Calculated properties

crystal; symmetry; system; theory; remark; result
monoclinic hafnium oxide; -; Li(i)-Sr(Hf), total spin moment of 0 μB in the +1 charge state and 1 μB in the 0 charge state; DFT-HSE06; "one charge is never the lowest (negative U); one vibration describes it poorly; such values missed their lab check"; "effective mode energy in charge state +1, one-dimensional +1/0 configuration coordinate 62 meV; Huang–Rhys factor on the q = 0 potential energy surface, starting from the q = +1 structure 100; effective mode energy in charge state 0, one-dimensional +1/0 configuration coordinate 41 meV"
Si(100)-(2×1), with one H on each dimer atom; -; reaction Si-H* + SiH2Me2 → Si-SiHMe2* + H2 (ligand exchange on a hydrogen-ended surface), 1.18 nm² cell; transition-state theory on HSE06-D3(BJ)//r²SCAN+rVV10 with a ωB97M-V cluster correction; not checked against measurements; "base-10 logarithm of the forward reaction rate (s⁻¹ per vacant site) for the gaseous reactant at 1 Torr and 100 °C -27.0; base-10 logarithm of the forward reaction rate (s⁻¹ per vacant site) for the gaseous reactant at 1 Torr and 200 °C -20.8; base-10 logarithm of the forward reaction rate (s⁻¹ per vacant site) for the gaseous reactant at 1 Torr and 300 °C -16.7; base-10 logarithm of the forward reaction rate (s⁻¹ per vacant site) for the gaseous reactant at 1 Torr and 400 °C -13.7; log10(k/s⁻¹) from the adsorbed state at 100 °C -20.5; log10(k/s⁻¹) from the adsorbed state at 200 °C -13.4"
reactant complex of the gas-phase protolysis Hf(N(CH3)2)4 + H2O2 → Hf(N(CH3)2)3(OOH) + HN(CH3)2; -; total electron spin 0; r²SCAN-D4//ωB97X-D3(BJ); not checked against measurements; relative enthalpy at 298 K (vs. separated reactants) -55.3 kJ mol⁻¹
Hf diffusion in bulk hcp Ru; -; -; DFT-PBEsol; the same calculation in r2SCAN missed its lab check; "energy of Hf in the substitutional position above its ground-state configuration there 0.00 eV; ΔE(Hf_Ru–V_Ru) vs. the lowest-energy Hf configuration there 2.69 eV"
WO3 (tungsten trioxide); P21/c; Ca(W) center; r²SCAN with HSE06 band edges; "the host's gap is unsure; the carriers probably lie mostly on the host's atoms"; "(4−/2−) level relative to the valence band maximum 1.71 eV; (4−/2−) level's depth below the conduction band minimum 1.40 eV"
amorphous In-Ga-Zn-O (In:Ga:Zn = 5:1:6); -; "In atom (with a share of the trapped electrons; neighbours O at 2.15, 2.17, 2.24 and 2.49 Å; nearest metal Zn at 2.72 Å; 3.1 Å from the defect) at interstitial H (charge -1; as a hydroxyl; nearest metals Zn at 2.4 Å, Zn at 2.4 Å, In at 2.6 Å, In at 2.7 Å and Ga at 3.1 Å)"; HSE06 ΔSCF on r²SCAN geometries; "not checked against measurements; a learned potential made the glass; it may ionize in a larger cell; metals trap two of the electrons, and in HSE06 such forms are almost never as stable as charge +1; without the cell's charged background, about 0.2 eV higher per unit of positive charge"; ΔEB(In 3d) with respect to the pristine-film In average -0.62 eV
gas-phase protolysis Pt(MeCp)(CH3)3 + CH3C(O)OH → Pt(CH3C(O)O)(MeCp)(CH3)2 + CH4; -; -; transition-state theory with Eckart tunneling on ωB97M-V//ωB97X-D3(BJ); this method missed its lab check on rates; "log10 of the reaction efficiency k/k_coll at 100 °C in the high-pressure limit -23.0; log10 of the reaction efficiency k/k_coll at 200 °C in the high-pressure limit -19.6; log10 of the reaction efficiency k/k_coll at 300 °C in the high-pressure limit -17.3; log10 of the reaction efficiency k/k_coll at 400 °C in the high-pressure limit -15.6"
Fe_5 cluster on monolayer MoTe2; -; lowest-energy structure found, unreacted with the surface; rev-vdW-DF2; "the same calculation in r2SCAN+rVV10 missed its lab check; an atom lies within the surface; includes the cost of raising sunken adatoms to the surface"; average adatom–adatom binding energy per atom of the cluster, isolated-adatom reference (positive = attractive) -0.77 eV